When Ba2CuAu (P63/mmc, no. 194) (+1.5% axial strain in the [1-100] direction) is calculated with LDA, the average DOS within approximately ±0.2 eV of the Fermi level is 0.647 states/eV per atom, the E_strained − E_unstrained is 0.883 meV atom⁻¹ and the applied uniaxial stress (σ > 0 for tension) is 0.580 GPa.
We ran HSE06 on NiAs-type titanium arsenide (P63/mmc, no. 194) (+1.5% shear, axes [11-20] and [1-100]) and found that its average DOS within approximately ±0.2 eV of the Fermi level is 0.594 states/eV per atom and its average electron speed at the Fermi level is 3.117 10⁵ m/s.
We ran HSE06 on Ge2MnSe4 (R-3m) (at 3 GPa) and found that its average DOS within approximately ±0.2 eV of the Fermi level is 0.278 states/eV per atom, its spin polarization ratio near the Fermi energy is 34.48 % and its maximum atom-resolved spin moment is 4.210 Bohr magnetons.
When Pb2Fe2OS2F2 (I4/mmm) (-3% biaxial strain in the (001) plane) is calculated with LDA, the average DOS within approximately ±0.2 eV of the Fermi level is 0.615 states/eV per atom, the spin polarization ratio near the Fermi energy is -37.93 % and the maximum atom-resolved spin moment is 2.901 Bohr magnetons.
We ran MN15-L on Ni2Se (Cmcm, no. 63) and found that its average DOS within approximately ±0.2 eV of the Fermi level is 1.029 states/eV per atom.
When ScCu4Al (F-43m, no. 216) is calculated with rev-vdW-DF2, the average DOS within approximately ±0.2 eV of the Fermi level is 0.175 states/eV per atom.
When Cu3Au-type TiPt3 (+2% axial strain along [111] at fixed cross-section) is calculated with WC, the average DOS within approximately ±0.2 eV of the Fermi level is 0.448 states/eV per atom and the average electron speed at the Fermi level is 2.441 10⁵ m/s.
When V2CSb (P63/mmc, no. 194) is calculated with LDA, the average DOS within approximately ±0.2 eV of the Fermi level is 1.015 states/eV per atom.
When Ba2NaO3 (Immm, no. 71) is calculated with PBEsol, the average DOS within approximately ±0.2 eV of the Fermi level is 1.536 states/eV per atom, the G_VRH is 20.19 GPa, the isotropic Young's modulus in the Voigt–Reuss–Hill (VRH) scheme is 54.76 GPa, the νH is 0.356, the longitudinal wave velocity of the polycrystalline aggregate is 4.116 km s⁻¹ and the S-wave velocity of the polycrystalline material is 1.948 km s⁻¹.
When IrAg7 (Fm-3m, no. 225) is calculated with r2SCAN+SOC, the average DOS within approximately ±0.2 eV of the Fermi level is 0.403 states/eV per atom.
We ran HSE06 on ScPd2Ag (P4/mmm, no. 123) (lattice parameters set to ScPd2Cu values) and found that its average DOS within approximately ±0.2 eV of the Fermi level is 0.149 states/eV per atom.
When CaPdGa2Si (I4mm, no. 107) is calculated with HSE06, the average DOS within approximately ±0.2 eV of the Fermi level is 0.203 states/eV per atom.
We ran PBEsol on HfNb2 (P-62m, no. 189) and found that its average DOS within approximately ±0.2 eV of the Fermi level is 1.427 states/eV per atom.
We ran r2SCAN on BaMgAu2 (R-3m, no. 166) and found that its average DOS within approximately ±0.2 eV of the Fermi level is 0.489 states/eV per atom and its average electron speed at the Fermi level is 6.252 10⁵ m/s.
When SrZn2GaGe (I4mm, no. 107) is calculated with LAK, the average DOS within approximately ±0.2 eV of the Fermi level is 0.226 states/eV per atom.
We ran r2SCAN+SOC on La3Zn2Ga (P4/mmm, no. 123) (biaxially strained by -0.75% in the (100) plane) and found that its average DOS within approximately ±0.2 eV of the Fermi level is 1.034 states/eV per atom, its E_strained − E_unstrained is 0.613 meV atom⁻¹ and its mean in-plane normal stress in the tension-positive convention is -0.490 GPa.
When TaB (Cmcm) (+1.5% uniaxial strain along [001], other dimensions held) is calculated with PBEsol, the average DOS within approximately ±0.2 eV of the Fermi level is 0.207 states/eV per atom, the average electron speed at the Fermi level is 6.506 10⁵ m/s, the E_strained − E_unstrained is 4.357 meV atom⁻¹ and the applied uniaxial stress (σ > 0 for tension) is 8.356 GPa.
We ran HSE12s on W2CSe2 (R-3m) and found that its average DOS within approximately ±0.2 eV of the Fermi level is 0.260 states/eV per atom.
We ran PBEsol on TiNiGa (I4mm, no. 107) and found that its average DOS within approximately ±0.2 eV of the Fermi level is 0.951 states/eV per atom, its average electron speed at the Fermi level is 2.647 10⁵ m/s, its G_VRH is 57.95 GPa, its isotropic Young's modulus in the Voigt–Reuss–Hill (VRH) scheme is 154.8 GPa, its stiffness matrix element C11 is 187.7 GPa and its stiffness matrix element C12 is 140.6 GPa.
When PdCu4As (F-43m, no. 216) is calculated with SCAN, the average DOS within approximately ±0.2 eV of the Fermi level is 0.404 states/eV per atom.
When lithium monoboride (P63/mmc, no. 194) (lattice parameters set to IrB values) is calculated with PBEsol, the average DOS within approximately ±0.2 eV of the Fermi level is 0.430 states/eV per atom and the average electron speed at the Fermi level is 5.763 10⁵ m/s.
We ran r2SCAN on VAl (R-3m) and found that its average DOS within approximately ±0.2 eV of the Fermi level is 0.829 states/eV per atom, its average electron speed at the Fermi level is 3.328 10⁵ m/s and its energy per atom referenced to the Cmmm structure is 193.0 meV atom⁻¹.
We ran PBEsol on rock-salt ScN (Fm-3m) (+1.5% biaxial strain in the (110) plane) and found that its average DOS within approximately ±0.2 eV of the Fermi level is 0.028 states/eV per atom, its E_strained − E_unstrained is 7.474 meV atom⁻¹ and its mean in-plane normal stress in the tension-positive convention is 7.006 GPa.
We ran HSE06 on hexagonal PtSn (biaxially strained by +1.5% in the (0001) plane) and found that its average DOS within approximately ±0.2 eV of the Fermi level is 0.309 states/eV per atom, its average electron speed at the Fermi level is 12.46 10⁵ m/s, its E_strained − E_unstrained is 7.644 meV atom⁻¹ and its mean in-plane normal stress in the tension-positive convention is 4.112 GPa.